Computed values

the splitting of CH₃OH* into CH₃* and OH* on the tetragonal MoSi₂(112) surface with silicon as the outermost layer was studied in r²SCAN+rVV10//rev-vdW-DF2 (remark: the same calculation in rev-vdW-DF2 missed its lab check), where its transition-state energy relative to the adsorbed reactant equals 0.86 eV and its TS energy vs. gas-phase reactant equals 0.03 eV.

Within RPBE//rev-vdW-DF2, the CH₂CCH* fragmentation step giving CH₂C* + CH* on an Co(0001) slab is found to have a transition-state energy relative to the adsorbed reactant of 1.09 eV.

Within r²SCAN+rVV10//rev-vdW-DF2, ring opening of adsorbed cyclo[CCCHCHCHCH] to CCHCHCHCHC* on Ir(111) (remark: the same calculation in rev-vdW-DF2 missed its lab check) is found to have a transition-state energy relative to the adsorbed reactant of 1.04 eV.

Within optB88-vdW//rev-vdW-DF2, the reaction NO* → N* + O* on N-terminated ε-TaN(10-11) (remark: the same calculation in rev-vdW-DF2 missed its lab check) is found to have a transition-state energy relative to the adsorbed reactant of 0.24 eV.

the reaction AlH(CH3)* → Al(CH3)* + H* on Al/Ni-terminated NiAl(110) was studied in r²SCAN+rVV10//rev-vdW-DF2 (remark: the same calculation in rev-vdW-DF2 missed its lab check), where its transition-state energy relative to the adsorbed reactant equals 0.08 eV.

Within rev-vdW-DF2, the reaction AlH2I* → AlHI* + H* on Al-terminated γ-TiAl(110) (remark: this method missed its lab check; a bond is so stretched that an adsorbate may be little more than its pieces) is found to have a transition-state energy relative to the adsorbed reactant of 0.15 eV.

the reaction (EtCp)* → cyclo[C(CHCH3)CHCHCHCH]* + H* on Ni(111) was studied in RPBE//rev-vdW-DF2, where its transition-state energy relative to the adsorbed reactant equals 0.65 eV.

Within optB88-vdW//rev-vdW-DF2, cyclo[C(CH₂CH₃)(SiCl₂)CHCHCHCH](ads) → cyclo[C(CH₂CH₃)(SiCl)CHCHCHCH](ads) + Cl(ads) on the mixed Ru/Si-terminated (110) surface of CsCl-structured RuSi (remark: the same calculation in rev-vdW-DF2 missed its lab check) is found to have a transition-state energy relative to the adsorbed reactant of 0.62 eV.

Within RPBE//rev-vdW-DF2, CCCCC(a) → CCC(a) + C2(a) at the Si-terminated Mo₃Si(110) surface (remark: the barrier may be far too high, as the path may not begin at the reactant's lowest pose) is found to have a transition-state energy relative to the adsorbed reactant of 1.51 eV.

the reaction Mo(PhMe)2* → Mo(PhMe)* + PhMe* on Mo(110) was studied in r²SCAN+rVV10//rev-vdW-DF2 (remark: the same calculation in rev-vdW-DF2 missed its lab check; the path may rise further; only an estimate, as no saddle converged), where its transition-state energy relative to the adsorbed reactant equals 1.13 eV and its TS energy vs. gas-phase reactant equals -1.21 eV.

Within r²SCAN+rVV10//rev-vdW-DF2, the reaction CH2C(CH)C(CH2)O* → CH2C(C)C(CH2)O* + H* on Ru(10-11) (remark: the same calculation in rev-vdW-DF2 missed its lab check) is found to have a transition-state energy relative to the adsorbed reactant of 0.52 eV.

the reaction Rh(acac)(CO)2* → Rh(CH3C(O)CHC(CH2)O)(CO)2* + H* on Rh(111) precovered with 5.1 O per nm² (1.57 nm² cell, acac: acetylacetonate) was studied in RPBE//rev-vdW-DF2 (remark: the reactant is unbound in this method, so this means little), where its transition-state energy relative to the adsorbed reactant equals 0.72 eV.